DFT results

With r²SCAN, we obtain for hexagonal SrNdThAl6 (P6mm) (remark: 4f levels left out) a calculated band-gap energy of 0.00 eV.

With r²SCAN, we obtain for tetragonal SrBe2H6 (I4/mmm) a ρ_calc of 1.89 g/cm³, a decomposition energy ΔEd (compound minus competing phases) of 71 meV per atom and a cohesive energy of 2.90 eV/atom.